Formula & Space group & Case & Functional & Bond length B-N (the shortest at the defect) [Å] & Bond length Be-N (the shortest at the defect) [Å] \\
\hline
wurtzite GaN & P63mc & B on Ga's site next to interstitial Be, charge +2, Cs symmetry & HSE06 at r2SCAN's lattice & 1.460 & 1.649 \\